At the r2SCAN meta-GGA level, W in hcp Ru at the symmetric tilt grain boundary with boundary plane (11-24) and rotation axis [1-100] (Ru-site substitution at the loosest site, GB area per solute 0.65 nm²) (remark: this method missed its lab check) shows a segregation energy from a substitutional site in bulk Ru (negative if bound) of -0.03 eV.